Computed values

PET-OMat-S (machine-learned potential) gives Au2CuTi in P4/mmm (remark: without LO-TO splitting) a highest-frequency Γ mode without LO–TO splitting of 201 cm-1.

PET-OMat-S (machine-learned potential) predicts that Mg2Rh in P-62m (remark: without LO-TO splitting) has a highest-frequency Γ mode without LO–TO splitting of 338 cm-1.

DFT-LDA predicts that the (10-10) facet of CuLaMg in P-62m (19.8 Å film) has an E_vac − E_F of 3.08 eV.

HSE06+D3(BJ) predicts that substitutional As on the S site (site 1 of 2) in 4Hb-S2Ta (1 in 24) has a density of states N(E) averaged over approximately E_F ± 0.4 eV of 0.386 states/eV per atom.

PET-OMAD-S (machine-learned potential) gives Hf5Ti2C3N4 in R3m a bulk modulus of 243 GPa.

HSE predicts that Mg substituting for Ag in AgSnBi in F-43m (1 in 8) (remark: doubtful: it includes the strain energy of another functional's geometry) has a ΔE_sub of -0.38 eV.

r2SCAN+D3(BJ) gives substitutional K on the La site in fergusonite LaNbO4 (1 in 4) a net μ_spin per cell of 2 μ_B and a largest on-site spin moment of 0.505 μ_B.

PET-OMAD-S (machine-learned potential) gives N4Nb3V in P3m1 a V/N of 12.2 Å³/atom.

HSE gives substitutional Ir on the Pd site in InPd2SbZr2 in I-42d (1 in 8) (remark: doubtful: the k-mesh, or the interpolation on it, may be too coarse) a calculated widest band gap in the vicinity of the Fermi level of 0.646 eV.

r2SCAN+D3(BJ) gives substitutional Mg on the Sc site in GaIn2N4Sc in Cm (1 in 4) a ΔE_sub of 3.33 eV.

DFT-LDA predicts that a neutral vacant Hg site in HgNa2Se2 in I4/mmm (25-atom cell) (remark: doubtful: the moment doesn't fit the electron count, so bands are partly filled on this k-mesh) has a net μ_spin per cell of 1.877 μ_B and a largest on-site spin moment of 0.502 μ_B.

HSE predicts that substitutional Ag on the Ge site in pyrite-type GeN2 (1 in 16) has a calculated widest band gap in the vicinity of the Fermi level of 1.873 eV, a calculated energy gap between occupied and unoccupied states of 0.000 eV, a net μ_spin per cell of 1 μ_B and a largest on-site spin moment of 0.330 μ_B.

PET-MAD-S 1.6 (machine-learned potential) predicts that Se8Ti7Zr in Cm has an E_form of -1.29 eV atom⁻¹.

HSE06+BSE gives Al3GaO12Y4 in P-1 a RI at 589 nm (incl. excitons) of 2.038.

r²SCAN gives a neutral Co vacancy (next to 1 Al and 7 Ga) in Co6Ga5Al in Cmmm (36-atom cell) a mean radial shift ⟨Δr⟩ of the defect's first neighbours (negative if inward) of -0.091 angstrom and a maximum host-atom displacement of 0.105 angstrom.

DFT-LDA gives S in P3_2 a calculated widest band gap in the vicinity of the Fermi level of 1.430 eV and a calculated energy gap between occupied and unoccupied states of 1.430 eV. Measurements on S (native sulfur, Fddd) find a band gap of 2.6 eV (approximate).